Simulation summary

Calculations on SnAuTi in #186 with r2SCAN meta-GGA yield a bulk modulus B of 88 GPa.
With r2SCAN meta-GGA, we obtain for RuCo2Sc8 in #12 a bulk modulus B of 86 GPa.
With r2SCAN+rVV10, we obtain for MnYBa2S5 in #36 a bulk modulus B of 45 GPa.
Calculations on InAu4Ba in #12 with r2SCAN meta-GGA yield a bulk modulus B of 74 GPa.
With r2SCAN meta-GGA, we obtain for Co3YGe2 in #191 a bulk modulus B of 166 GPa.
Calculations on Cu5Pd6Ge in #65 with r2SCAN meta-GGA yield a bulk modulus B of 174 GPa.
With r2SCAN meta-GGA, we obtain for ordered Mg2IrSn0.5Si0.5 in #187 a bulk modulus B of 110 GPa.
Calculations on MoFe4Rh in F-43m with r2SCAN meta-GGA yield a bulk modulus B of 192 GPa.